Relaxed structures from a DFT study of interstitial Na at the 30° Shockley partial in C (Fd-3m)

They can include metastable forms and reference structures, such as a clean host or a free molecule. Learned potentials proposed many of the starting structures, and made any amorphous part.

The defect in the perfect supercell (C576Na, charge +1), relaxed in r2SCAN:
577
Lattice="13.0796 -12.3316 0 13.0796 12.3316 0 0 0 10.0687" pbc="T T T"
C 13.083 -10.789 0.001
C 14.534 -10.279 0.001
C 10.176 -8.729 0.001
C 14.531 -8.739 0.001
C 11.628 -8.218 0
C 15.981 -8.231 0.001
C 7.266 -6.677 0
C 11.625 -6.678 0
C 15.977 -6.692 0.002
C 8.719 -6.164 0
C 13.077 -6.166 0
C 17.425 -6.189 0.005
C 8.718 -4.624 0
C 13.074 -4.625 0
C 17.409 -4.649 0.02
C 5.814 -4.111 0
C 10.171 -4.111 0
C 14.525 -4.111 0.002
C 5.814 -2.571 0
C 10.17 -2.571 0
C 14.517 -2.568 0.004
C 23.289 -2.565 0.013
C 2.911 -2.056 0
C 7.266 -2.058 0
C 11.621 -2.056 0
C 15.96 -2.049 0.009
C 2.909 -0.516 0
C 7.266 -0.518 0
C 11.623 -0.515 0
C 15.973 -0.505 0.004
C 20.359 -0.476 0.02
C 24.718 -0.508 0.003
C 0.008 0.002 0.001
C 4.361 -0.004 0
C 8.719 -0.005 0
C 13.074 0.001 0
C 17.425 0.022 0.009
C 21.817 0.022 0.005
C 4.36 1.535 0.001
C 8.721 1.534 0.001
C 13.077 1.542 0
C 17.433 1.556 0.004
C 21.808 1.555 0.002
C 5.813 2.046 0.001
C 10.174 2.05 0.001
C 14.529 2.059 0
C 18.89 2.063 0.002
C 23.259 2.065 0.001
C 5.812 3.583 0.003
C 10.176 3.59 0.001
C 14.532 3.599 0
C 18.892 3.603 0
C 7.272 4.087 0.007
C 11.628 4.108 0.001
C 15.985 4.115 0
C 20.346 4.115 0
C 7.275 5.615 0.013
C 11.631 5.649 0.001
C 15.987 5.655 0
C 8.732 6.142 0.008
C 13.084 6.165 0.001
C 17.44 6.168 0
C 8.755 7.683 0.013
C 13.087 7.707 0.001
C 17.441 7.708 0
C 10.199 8.217 0.008
C 14.539 8.221 0.001
C 14.54 9.762 0.001
C 11.65 10.279 0.007
C 18.837 -4.189 0.09
C 18.801 -2.504 0.148
C 20.401 -1.976 0.09
C 12.356 -10.274 1.259
C 12.353 -8.734 1.259
C 16.71 -8.742 1.26
C 9.447 -8.217 1.259
C 13.805 -8.223 1.259
C 9.446 -6.678 1.259
C 13.802 -6.682 1.26
C 18.162 -6.694 1.264
C 6.54 -6.164 1.258
C 10.898 -6.165 1.259
C 15.253 -6.171 1.261
C 6.54 -4.624 1.258
C 10.896 -4.625 1.258
C 15.245 -4.627 1.264
C 19.615 -4.649 1.289
C 7.992 -4.111 1.258
C 12.347 -4.111 1.259
C 16.691 -4.115 1.272
C 21.075 -4.112 1.258
C 3.637 -2.57 1.259
C 7.992 -2.571 1.258
C 12.345 -2.569 1.26
C 16.68 -2.565 1.277
C 21.095 -2.556 1.289
C 5.088 -2.057 1.259
C 9.444 -2.058 1.258
C 13.794 -2.054 1.261
C 18.12 -2.022 1.326
C 22.549 -2.049 1.27
C 0.733 -0.513 1.26
C 5.088 -0.517 1.259
C 9.445 -0.517 1.259
C 13.798 -0.512 1.26
C 18.151 -0.484 1.277
C 22.538 -0.505 1.264
C 2.184 -0.001 1.259
C 6.54 -0.005 1.259
C 10.897 -0.002 1.259
C 15.249 0.007 1.261
C 19.616 0.023 1.272
C 23.989 0.006 1.261
C 2.181 1.539 1.259
C 6.541 1.534 1.26
C 10.899 1.538 1.259
C 15.254 1.548 1.26
C 23.984 1.547 1.26
C 19.617 1.556 1.264
C 3.633 2.05 1.259
C 7.995 2.045 1.261
C 12.351 2.055 1.259
C 16.707 2.067 1.261
C 21.075 2.064 1.261
C 7.997 3.581 1.263
C 12.354 3.596 1.259
C 16.71 3.604 1.26
C 21.073 3.603 1.259
C 5.085 4.099 1.261
C 9.451 4.1 1.262
C 13.806 4.112 1.259
C 18.165 4.116 1.259
C 9.454 5.639 1.264
C 13.809 5.652 1.259
C 18.166 5.655 1.258
C 6.541 6.141 1.27
C 10.907 6.161 1.261
C 15.261 6.168 1.259
C 10.914 7.705 1.264
C 15.263 7.708 1.259
C 12.364 8.22 1.262
C 16.715 8.222 1.259
C 12.368 9.764 1.263
C 13.816 10.277 1.261
C 13.082 -10.789 2.518
C 14.535 -10.278 2.518
C 10.174 -8.732 2.518
C 14.532 -8.737 2.518
C 11.626 -8.22 2.518
C 15.984 -8.226 2.518
C 7.266 -6.676 2.517
C 11.624 -6.68 2.517
C 15.981 -6.685 2.518
C 8.719 -6.164 2.517
C 13.075 -6.167 2.518
C 17.434 -6.173 2.52
C 8.718 -4.624 2.517
C 13.071 -4.626 2.518
C 17.43 -4.63 2.523
C 5.814 -4.111 2.517
C 10.17 -4.111 2.517
C 14.52 -4.112 2.52
C 18.886 -4.115 2.532
C 5.814 -2.571 2.517
C 10.169 -2.571 2.517
C 14.516 -2.568 2.522
C 18.886 -2.564 2.539
C 23.267 -2.567 2.522
C 2.912 -2.056 2.518
C 7.266 -2.058 2.517
C 11.619 -2.056 2.517
C 15.963 -2.052 2.525
C 20.348 -2.048 2.532
C 2.91 -0.515 2.518
C 7.267 -0.518 2.517
C 11.622 -0.515 2.517
C 15.975 -0.506 2.521
C 20.347 -0.503 2.523
C 24.714 -0.511 2.519
C 0.006 0.001 2.518
C 4.362 -0.003 2.518
C 8.72 -0.005 2.518
C 13.073 0.002 2.518
C 17.428 0.02 2.525
C 21.804 0.008 2.52
C 4.361 1.537 2.518
C 8.721 1.534 2.518
C 13.076 1.543 2.517
C 21.802 1.548 2.518
C 17.433 1.557 2.522
C 5.814 2.048 2.518
C 10.174 2.05 2.518
C 14.528 2.06 2.518
C 18.89 2.068 2.52
C 23.255 2.059 2.518
C 5.813 3.587 2.519
C 10.176 3.59 2.519
C 14.531 3.6 2.517
C 18.891 3.605 2.518
C 7.269 4.098 2.52
C 11.628 4.108 2.518
C 15.984 4.117 2.517
C 20.346 4.116 2.518
C 7.269 5.637 2.522
C 11.631 5.649 2.518
C 15.987 5.656 2.517
C 8.723 6.159 2.518
C 13.083 6.165 2.518
C 17.44 6.169 2.517
C 8.724 7.704 2.518
C 13.087 7.707 2.519
C 17.441 7.708 2.517
C 10.18 8.221 2.518
C 14.539 8.222 2.518
C 14.541 9.763 2.518
C 11.639 10.278 2.52
C 12.355 -10.275 3.776
C 12.353 -8.734 3.776
C 16.712 -8.74 3.776
C 9.446 -8.218 3.776
C 13.805 -8.223 3.776
C 9.445 -6.678 3.776
C 13.802 -6.682 3.776
C 18.164 -6.687 3.776
C 6.54 -6.163 3.776
C 10.897 -6.166 3.776
C 15.254 -6.169 3.776
C 6.54 -4.624 3.776
C 10.895 -4.625 3.776
C 15.249 -4.627 3.776
C 19.618 -4.629 3.776
C 7.992 -4.111 3.776
C 12.345 -4.111 3.776
C 16.702 -4.113 3.776
C 21.074 -4.111 3.776
C 3.637 -2.57 3.776
C 7.992 -2.571 3.776
C 12.343 -2.57 3.776
C 16.699 -2.568 3.776
C 21.077 -2.566 3.776
C 5.089 -2.057 3.776
C 9.444 -2.058 3.776
C 13.791 -2.054 3.776
C 22.534 -2.052 3.776
C 18.158 -2.05 3.776
C 0.732 -0.513 3.776
C 5.088 -0.517 3.776
C 9.445 -0.518 3.776
C 13.797 -0.511 3.776
C 18.16 -0.502 3.776
C 22.532 -0.509 3.776
C 2.184 -0.001 3.776
C 6.541 -0.005 3.776
C 10.897 -0.002 3.776
C 15.249 0.007 3.776
C 19.618 0.012 3.776
C 23.985 0.004 3.776
C 2.182 1.54 3.776
C 6.541 1.535 3.776
C 10.899 1.538 3.776
C 15.254 1.548 3.776
C 23.982 1.545 3.776
C 19.618 1.552 3.776
C 7.995 2.047 3.776
C 3.634 2.051 3.776
C 12.351 2.055 3.776
C 16.706 2.069 3.776
C 21.073 2.062 3.776
C 7.996 3.586 3.776
C 12.354 3.596 3.776
C 16.71 3.606 3.776
C 21.073 3.602 3.776
C 5.086 4.103 3.776
C 9.448 4.104 3.776
C 13.806 4.112 3.776
C 18.164 4.118 3.776
C 9.45 5.647 3.776
C 13.809 5.653 3.776
C 18.166 5.657 3.776
C 6.539 6.157 3.776
C 10.903 6.163 3.776
C 15.261 6.168 3.776
C 10.905 7.705 3.776
C 15.264 7.708 3.776
C 12.36 8.221 3.776
C 16.716 8.222 3.776
C 12.364 9.763 3.776
C 13.815 10.277 3.776
C 13.082 -10.789 5.034
C 14.535 -10.278 5.034
C 10.174 -8.732 5.034
C 14.532 -8.737 5.034
C 11.626 -8.22 5.034
C 15.984 -8.226 5.034
C 7.266 -6.676 5.034
C 11.624 -6.68 5.034
C 15.981 -6.685 5.033
C 8.719 -6.164 5.034
C 13.075 -6.167 5.034
C 17.434 -6.173 5.032
C 8.718 -4.624 5.034
C 13.071 -4.626 5.033
C 17.43 -4.63 5.028
C 5.814 -4.11 5.034
C 10.17 -4.111 5.034
C 14.52 -4.112 5.031
C 18.886 -4.115 5.019
C 5.814 -2.571 5.034
C 10.169 -2.571 5.034
C 14.516 -2.568 5.03
C 18.886 -2.564 5.012
C 23.267 -2.567 5.029
C 2.912 -2.056 5.034
C 7.266 -2.058 5.034
C 11.619 -2.056 5.034
C 15.963 -2.052 5.026
C 20.348 -2.048 5.019
C 2.91 -0.515 5.034
C 7.267 -0.518 5.034
C 11.622 -0.515 5.034
C 15.975 -0.506 5.031
C 20.347 -0.503 5.028
C 24.714 -0.511 5.033
C 0.006 0.001 5.033
C 4.362 -0.003 5.034
C 8.72 -0.005 5.034
C 13.073 0.002 5.034
C 17.428 0.02 5.026
C 21.804 0.008 5.032
C 4.361 1.537 5.034
C 8.721 1.534 5.033
C 13.076 1.543 5.034
C 21.802 1.548 5.033
C 17.433 1.557 5.03
C 5.814 2.048 5.034
C 10.174 2.05 5.033
C 14.528 2.06 5.034
C 18.89 2.068 5.032
C 23.255 2.059 5.034
C 5.813 3.587 5.033
C 10.176 3.59 5.033
C 14.531 3.6 5.034
C 18.891 3.605 5.033
C 7.269 4.098 5.031
C 11.628 4.108 5.034
C 15.984 4.117 5.034
C 20.346 4.116 5.034
C 7.269 5.637 5.029
C 11.631 5.649 5.033
C 15.987 5.656 5.034
C 8.723 6.159 5.033
C 13.083 6.165 5.034
C 17.44 6.169 5.034
C 8.724 7.704 5.034
C 13.087 7.707 5.033
C 17.441 7.708 5.034
C 10.18 8.221 5.033
C 14.539 8.222 5.033
C 14.541 9.763 5.033
C 11.639 10.278 5.031
C 18.12 -2.022 6.226
C 12.356 -10.274 6.292
C 12.353 -8.734 6.292
C 16.71 -8.742 6.292
C 9.447 -8.217 6.292
C 13.805 -8.223 6.292
C 9.446 -6.678 6.293
C 13.802 -6.682 6.292
C 18.162 -6.694 6.288
C 6.54 -6.164 6.293
C 10.898 -6.165 6.293
C 15.253 -6.171 6.291
C 6.54 -4.624 6.293
C 10.896 -4.625 6.293
C 15.245 -4.627 6.287
C 19.615 -4.649 6.263
C 7.992 -4.111 6.293
C 12.347 -4.111 6.293
C 16.691 -4.115 6.28
C 21.075 -4.112 6.293
C 3.637 -2.57 6.293
C 7.992 -2.571 6.293
C 12.345 -2.569 6.292
C 16.68 -2.565 6.275
C 21.095 -2.556 6.263
C 5.088 -2.057 6.293
C 9.444 -2.058 6.293
C 13.794 -2.054 6.29
C 22.549 -2.049 6.281
C 0.733 -0.513 6.292
C 5.088 -0.517 6.293
C 9.445 -0.517 6.293
C 13.798 -0.512 6.292
C 18.151 -0.484 6.275
C 22.538 -0.505 6.288
C 2.184 -0.001 6.292
C 6.54 -0.005 6.292
C 10.897 -0.002 6.293
C 15.249 0.007 6.29
C 19.616 0.023 6.28
C 23.989 0.006 6.29
C 2.181 1.539 6.292
C 6.541 1.534 6.292
C 10.899 1.538 6.293
C 15.254 1.548 6.292
C 23.984 1.547 6.292
C 19.617 1.556 6.287
C 3.633 2.05 6.292
C 7.995 2.045 6.29
C 12.351 2.055 6.293
C 16.707 2.067 6.29
C 21.075 2.064 6.291
C 7.997 3.581 6.288
C 12.354 3.596 6.293
C 16.71 3.604 6.292
C 21.073 3.603 6.292
C 5.085 4.099 6.29
C 9.451 4.1 6.29
C 13.806 4.112 6.293
C 18.165 4.116 6.293
C 9.454 5.639 6.288
C 13.809 5.652 6.293
C 18.166 5.655 6.293
C 6.541 6.141 6.281
C 10.907 6.161 6.291
C 15.261 6.168 6.293
C 10.914 7.705 6.288
C 15.263 7.708 6.293
C 12.364 8.22 6.29
C 16.715 8.222 6.293
C 12.368 9.764 6.288
C 13.816 10.277 6.29
C 18.801 -2.504 7.403
C 15.977 -6.692 7.55
C 17.425 -6.189 7.547
C 17.409 -4.649 7.532
C 18.837 -4.189 7.462
C 14.525 -4.111 7.55
C 14.517 -2.568 7.547
C 23.289 -2.565 7.539
C 15.96 -2.049 7.543
C 20.402 -1.976 7.462
C 15.973 -0.505 7.548
C 20.359 -0.476 7.532
C 24.718 -0.508 7.549
C 17.425 0.022 7.543
C 21.817 0.022 7.547
C 17.433 1.556 7.547
C 21.808 1.555 7.55
C 18.89 2.063 7.55
C 5.812 3.583 7.549
C 7.272 4.087 7.544
C 7.275 5.615 7.539
C 8.732 6.142 7.544
C 8.755 7.682 7.538
C 10.199 8.217 7.544
C 11.65 10.279 7.544
C 13.083 -10.789 7.551
C 14.534 -10.279 7.551
C 10.176 -8.729 7.551
C 14.531 -8.739 7.551
C 11.628 -8.218 7.551
C 15.981 -8.231 7.551
C 7.266 -6.677 7.551
C 11.625 -6.678 7.551
C 8.719 -6.164 7.551
C 13.077 -6.166 7.551
C 8.718 -4.624 7.552
C 13.074 -4.625 7.551
C 5.814 -4.111 7.551
C 10.171 -4.111 7.552
C 5.814 -2.571 7.551
C 10.17 -2.571 7.551
C 2.911 -2.056 7.551
C 7.266 -2.058 7.551
C 11.621 -2.056 7.551
C 2.909 -0.516 7.551
C 7.267 -0.518 7.551
C 11.623 -0.515 7.551
C 0.008 0.002 7.55
C 4.361 -0.004 7.551
C 8.719 -0.005 7.551
C 13.074 0.001 7.551
C 4.36 1.535 7.551
C 8.721 1.534 7.551
C 13.077 1.542 7.551
C 5.813 2.046 7.55
C 10.174 2.05 7.551
C 14.529 2.059 7.551
C 23.259 2.065 7.551
C 10.176 3.59 7.55
C 14.532 3.599 7.551
C 18.892 3.603 7.551
C 11.628 4.108 7.551
C 15.985 4.115 7.551
C 20.346 4.115 7.551
C 11.631 5.649 7.551
C 15.987 5.655 7.551
C 13.084 6.165 7.551
C 17.44 6.168 7.551
C 13.087 7.707 7.55
C 17.441 7.708 7.551
C 14.539 8.221 7.551
C 14.54 9.762 7.551
C 12.359 -10.271 8.81
C 12.355 -8.732 8.81
C 16.707 -8.749 8.81
C 9.448 -8.217 8.81
C 13.806 -8.222 8.81
C 9.446 -6.678 8.81
C 13.803 -6.681 8.81
C 18.149 -6.716 8.81
C 6.54 -6.164 8.81
C 10.898 -6.165 8.81
C 15.255 -6.171 8.81
C 19.617 -4.817 8.81
C 6.54 -4.624 8.81
C 10.897 -4.625 8.81
C 15.253 -4.626 8.81
C 21.183 -4.189 8.81
C 7.992 -4.111 8.81
C 12.348 -4.111 8.81
C 16.707 -4.112 8.81
Na 19.624 -3.087 8.81
C 3.636 -2.57 8.81
C 7.992 -2.571 8.81
C 12.346 -2.569 8.81
C 16.67 -2.557 8.81
C 21.254 -2.503 8.81
C 5.088 -2.057 8.81
C 9.444 -2.057 8.81
C 13.796 -2.054 8.81
C 18.059 -1.979 8.81
C 22.616 -2.023 8.81
C 0.732 -0.514 8.81
C 5.088 -0.517 8.81
C 9.445 -0.517 8.81
C 13.799 -0.512 8.81
C 18.14 -0.477 8.81
C 22.554 -0.486 8.81
C 2.183 -0.002 8.81
C 6.54 -0.005 8.81
C 10.897 -0.002 8.81
C 15.25 0.006 8.81
C 19.619 0.007 8.81
C 23.997 0.017 8.81
C 2.18 1.537 8.81
C 6.54 1.534 8.81
C 10.899 1.538 8.81
C 15.255 1.547 8.81
C 19.619 1.549 8.81
C 23.989 1.553 8.81
C 3.631 2.046 8.81
C 7.995 2.046 8.81
C 12.351 2.055 8.81
C 16.708 2.064 8.81
C 21.076 2.063 8.81
C 7.997 3.583 8.81
C 12.354 3.595 8.81
C 16.711 3.603 8.81
C 21.073 3.602 8.81
C 5.077 4.087 8.81
C 9.451 4.1 8.81
C 13.806 4.112 8.81
C 18.165 4.115 8.81
C 9.455 5.638 8.81
C 13.809 5.652 8.81
C 18.166 5.655 8.81
C 6.539 6.07 8.81
C 10.908 6.16 8.81
C 15.261 6.168 8.81
C 10.916 7.703 8.81
C 15.263 7.708 8.81
C 12.365 8.22 8.81
C 16.715 8.221 8.81
C 12.367 9.763 8.81
C 13.815 10.277 8.81
